HSE06 predicts that the (110) surface plane of Hf₅Fe₄Zn (space group P4/mmm) (8.8 Å film) has a work function of 4.37 eV.
MACE-MPA-0 (machine-learned potential) gives the (10-10) surface plane of Sc₂RuAl₃ (space group P6₃/mmc) (13.7 Å film) a surface energy of 1.40 J/m2.
r²SCAN predicts that a Pd atom occupying a Mn lattice site in L21 MnCo₂Sn (1 in 8) has a substitution energy of 0.73 eV.
PET-OMAD-S (machine-learned potential) predicts that the (100) surface of TaPd3 (space group Pmmn) (11.3 Å film) has a surface energy of 1.95 J/m2.